DFT results

CCSD(T)//ωB97X-D3(BJ) gives the reaction B(NH3)(g) + e⁻ → B⁺(g) + NH3(g) + 2e⁻ (remark: not checked against measurements; the neutral has a lower form) a thermochemical threshold energy at 0 K of 8.71 eV.
PBE0-D3(BJ)//ωB97X-D3(BJ) gives the gas-phase dissociative ionization e⁻ + Ti(tBu)Cl3 → TiCl3 + tBu⁺ + 2 e⁻ (remark: not checked against measurements) a thermochemical threshold energy at 0 K of 8.61 eV.
r²SCAN-D4//ωB97X-D3(BJ) gives the reaction CuCl(CO)(g) + e⁻ → CuCl⁺(g) + CO(g) + 2e⁻ (remark: not checked against measurements) a thermochemical threshold energy at 0 K of 12.09 eV.
PBE0-D3(BJ)//ωB97X-D3(BJ) predicts that electron-impact ion-pair formation from gas-phase NiI(NH2) giving Ni(NH2)⁺ and I⁻ (remark: not checked against measurements) has a thermochemical threshold energy at 0 K of 7.64 eV.
ωB97M-V//ωB97X-D3(BJ) gives the gas-phase dipolar dissociation e⁻ + CoH(CO)4 → CoH(CO)3⁻ + CO⁺ + e⁻ (remark: not checked against measurements; the double hybrid and the other functionals disagree) a thermochemical threshold energy at 0 K of 14.00 eV.
r²SCAN-D4//ωB97X-D3(BJ) gives the reaction BH2(OH)(g) + e⁻ → BH2⁺(g) + OH(g) + 2e⁻ (remark: not checked against measurements) a thermochemical threshold energy at 0 K of 14.80 eV.
CCSD(T)//ωB97X-D3(BJ) predicts that the gas-phase dissociative ionization e⁻ + AlMe(CF3) → Al(CF3)⁺ + CH3 + 2 e⁻ (remark: not checked against measurements) has a thermochemical threshold energy at 0 K of 10.58 eV.
r²SCAN-D4//ωB97X-D3(BJ) predicts that the gas-phase dissociative ionization e⁻ + Si(OEt) → Si⁺ + OEt + 2 e⁻ (remark: not checked against measurements; a structure keeps a stray imaginary mode) has a thermochemical threshold energy at 0 K of 12.65 eV.
r²SCAN-D4//ωB97X-D3(BJ) predicts that the gas-phase dissociative electron attachment e⁻ + SnMeI3 → SnI3⁻ + CH3 (remark: not checked against measurements) has a thermochemical threshold energy at 0 K of -1.46 eV.
r²SCAN-D4//ωB97X-D3(BJ) predicts that the Br⁻ + Cu channel in DEA to gaseous CuBr (remark: not checked against measurements) has a thermochemical threshold energy at 0 K of 0.01 eV.
B2GP-PLYP-D3(BJ)//ωB97X-D3(BJ) gives the gas-phase reaction e + Mo(CF3)F5 → Mo(CF3)F4⁺ + F + 2e with rearrangement of the fragment ion (remark: not checked against measurements) a thermochemical threshold energy at 0 K of 12.73 eV.
r²SCAN-D4//ωB97X-D3(BJ) gives the dissociative (e,2e) reaction of gas-phase BH2F leading to neutral BHF and the H⁺ ion (remark: not checked against measurements) a thermochemical threshold energy at 0 K of 17.84 eV.
B2GP-PLYP-D3(BJ)//ωB97X-D3(BJ) gives the gas-phase dissociative ionization e⁻ + Rh(acac)3 → Rh(acac)2⁺ + acac + 2 e⁻ (acac: acetylacetonato) (remark: not checked against measurements; a ground state's spin is unsure) a thermochemical threshold energy at 0 K of 10.47 eV.
ωB97M-V//ωB97X-D3(BJ) predicts that the gas-phase dissociative ionization e⁻ + Ni(MeCp) → Ni + MeCp⁺ + 2 e⁻ (remark: not checked against measurements; unsure, as CCSD(T) disagrees; a ground state's spin is unsure) has a thermochemical threshold energy at 0 K of 10.79 eV.
CCSD(T)//ωB97X-D3(BJ) gives electron-impact ion-pair formation from gas-phase ScCl2Br giving ScClBr⁺ and Cl⁻ (remark: not checked against measurements) a thermochemical threshold energy at 0 K of 8.80 eV.
B2GP-PLYP-D3(BJ)//ωB97X-D3(BJ) gives electron-impact ion-pair formation from gas-phase SnFCl giving SnF⁺ and Cl⁻ (remark: not checked against measurements) a thermochemical threshold energy at 0 K of 7.72 eV.
CCSD(T)//ωB97X-D3(BJ) predicts that the gas-phase dissociative electron attachment e⁻ + SnCl2(OMe) → SnCl2 + OCH3⁻ (remark: not checked against measurements) has a thermochemical threshold energy at 0 K of -0.19 eV.
B2GP-PLYP-D3(BJ)//ωB97X-D3(BJ) gives the gas-phase dissociative ionization e⁻ + Cu(PMe3) → Cu + PMe3⁺ + 2 e⁻ (remark: not checked against measurements) a thermochemical threshold energy at 0 K of 8.58 eV.
PBE0-D3(BJ)//ωB97X-D3(BJ) gives the gas-phase dissociative electron attachment e⁻ + CHCl2Br → CHClBr⁻ + Cl (remark: not checked against measurements) a thermochemical threshold energy at 0 K of 1.73 eV.
PBE0-D3(BJ)//ωB97X-D3(BJ) predicts that the gas-phase dissociative ionization e⁻ + TeHPh → TeH + Ph⁺ + 2 e⁻ (remark: not checked against measurements) has a thermochemical threshold energy at 0 K of 10.88 eV.
PBE0-D3(BJ)//ωB97X-D3(BJ) predicts that the gas-phase dissociative ionization e⁻ + SnCl2(NH2)2 → SnCl(NH2)2⁺ + Cl + 2 e⁻ (remark: not checked against measurements) has a thermochemical threshold energy at 0 K of 11.02 eV.
ωB97M-V//ωB97X-D3(BJ) predicts that the gas-phase dissociative electron attachment e⁻ + SiF3(OPh) → SiF3 + OPh⁻ (remark: not checked against measurements) has a thermochemical threshold energy at 0 K of 2.40 eV.
PBE0-D3(BJ)//ωB97X-D3(BJ) gives the gas-phase ion-pair formation e⁻ + InMeF2 → InF2⁻ + CH3⁺ + e⁻ (remark: not checked against measurements) a thermochemical threshold energy at 0 K of 9.55 eV.
ωB97M-V//ωB97X-D3(BJ) gives electron-impact ion-pair formation from gas-phase Bi(NH2) giving Bi⁺ + NH2⁻ (remark: not checked against measurements; an atom's spin-orbit lowering may be too small) a thermochemical threshold energy at 0 K of 8.62 eV.